Computed values

Q: What does rev-vdW-DF2 give for the reaction Al(CH3)3Cl* + WCl5* → Al(CH3)2Cl* + W(CH3)Cl5* on W(110) (remark: this method puts whole depositions too far uphill; a bond is so stretched that an adsorbate may be little more than its pieces)?
A: The surface reaction energy ΔE, each adsorbate in its own cell is 3.05 eV.

Task: estimate the r2SCAN+rVV10 result for the reaction Si-H* + Si3H8 → Si-SiH3* + SiH3(SiH3) on Si(100)-(2×1) with H-Si-Si-H surface dimers (one H per dimer atom) (1.18 nm² supercell) (remark: not checked against measurements).
Answer: ΔE_rxn (separated reactants → adsorbed products) -0.43 eV, reaction energy between isolated reactants and isolated products -0.23 eV and by-product desorption energy 0.20 eV

Task: estimate the optB88-vdW//r2SCAN+rVV10 result for the reaction SiMe2Cl2 → SiC2H6* + Cl* + Cl* (SiMe2Cl2 = dichlorodimethylsilane) on clean (0001) surface of ruthenium (1.01 nm² supercell) (remark: not checked against measurements).
Answer: energy change from isolated reactants to adsorbed products, surface annealed -2.75 eV

Task: estimate the rev-vdW-DF2 result for the reaction MoBr2* → MoBr* + Br* on Si-terminated tetragonal MoSi2(112) precovered with 12.1 O per nm² (1.24 nm² cell) (remark: this method puts whole depositions too far uphill; the surface itself rearranges; a bond is so stretched that an adsorbate may be little more than its pieces; the layer rearranges into a higher form than its reference, and a lower one may exist; the layer has a lower arrangement that the search missed; may include a further rebuilding of the surface; the products may have a lower form, or attract).
Answer: surface reaction energy ΔE, each adsorbate in its own cell 0.14 eV

Q: What does HSE06-D3(BJ)//r2SCAN+rVV10 give for the reaction O-H* + SiMe3(OMe) → O-SiMe3* + MeOH (SiMe3(OMe) = methoxytrimethylsilane) on methylated amorphous SiO2 (a model of SiOCH), with 2.8 Si-CH3 and 1.4 OH per nm² (1.45 nm² cell) (remark: not checked against measurements; one patch of a glass that a learned potential made; the slab may have a lower form)?
A: The ΔE_rxn (separated reactants → adsorbed products) is -0.98 eV, the reaction energy between isolated reactants and isolated products is -0.56 eV and the by-product desorption energy is 0.42 eV.

Q: What does rev-vdW-DF2 give for BHI2* → BI2* + H* on Cu(111) (remark: not checked against measurements)?
A: The surface reaction energy ΔE, each adsorbate in its own cell is -0.57 eV.

Q: What does optB88-vdW//rev-vdW-DF2 give for the reaction Ir(Me-amd)(CO)* → Ir(Me-amd)* + CO* on Ir(111) (Me-amd: N,N'-dimethylacetamidinate) (remark: this method puts whole depositions too far uphill)?
A: The surface reaction energy ΔE, each adsorbate in its own cell is 0.02 eV.

Q: What does optB88-vdW//rev-vdW-DF2 give for the reaction Mo(NH)I2* → Mo(NH)I* + I* on Mo/N-terminated β-Mo2N(001) (remark: this method puts whole depositions too far uphill; the program warned about an electronic state)?
A: The surface reaction energy ΔE, each adsorbate in its own cell is -0.47 eV.

Q: What does optB88-vdW//rev-vdW-DF2 give for the reaction Al(CH3CH(CH2)CH3)(Me-amd)* → Al(CH3CH(CH2)CH3)* + Me-amd* on Al-terminated θ-CuAl2(001) (Me-amd: N,N'-dimethylacetamidinate) (remark: this method puts whole depositions too far uphill)?
A: The surface reaction energy ΔE, each adsorbate in its own cell is 0.25 eV.

Q: What does r2SCAN+rVV10//rev-vdW-DF2 give for the bond scission of adsorbed CH2NH2 that gives CH2* and NH2* on the Al-terminated (110) surface of Al3Ti (remark: not checked against measurements)?
A: The surface reaction energy ΔE, each adsorbate in its own cell is -0.85 eV.

Q: What does optB88-vdW//rev-vdW-DF2 give for the reaction CH3CHCH2* → CH2CHCH2* + H* on Co/Si-terminated CoSi(100) precovered with 15.4 Si per nm² (1.17 nm² cell) (remark: not checked against measurements; the surface itself rearranges; the layer rearranges into a higher form than its reference, and a lower one may exist)?
A: The surface reaction energy ΔE, each adsorbate in its own cell is -0.15 eV.

Task: estimate the RPBE//rev-vdW-DF2 result for Al(CH3)* + H* → Al* + CH4* on the Mo(111) surface (remark: this method puts whole depositions too far uphill).
Answer: surface reaction energy ΔE, each adsorbate in its own cell 0.00 eV